[Hg(C₃H₂O₄)₂(H₂O)]2- (solvent: water), distorted seesaw, singlet, ligand bound by 3 carboxyl O; ligand, in any protonation state: malonate by B3LYP-D4/C-PCM with no outer waters → shortest bond length from Hg to the ligand's carboxyl O 2.110 Å, longest bond length from Hg to the ligand's carboxyl O 2.409 Å, bond length from Hg to water 2.620 Å